DFT results

compound  space group  theory  remark  result
rhombohedral TaKF6  #166  OFR2  doubtful  electron effective mass 6.29 m0
trigonal Zn2Pb4Se5Te  #164  DFT-r2SCAN  -  density 7.747 g cm⁻³; avg. NN distance r_NN 2.948 Å; length of lattice vector a 4.192 Å; unit cell dimension c 20.87 Å; average Zn-site bond length (6 nearest neighbors) 2.844 Å